- Cr2SiO5 (P-1), temperature: 600: DFT-r2SCAN four-phonon scattering rate of heat-carrying phonons normalized to their total rate at 600 K (Boltzmann equation, r2SCAN functional) 3.8 %, κ-weighted median phonon MFP (r2SCAN, BTE, 600 K) 63.0 nm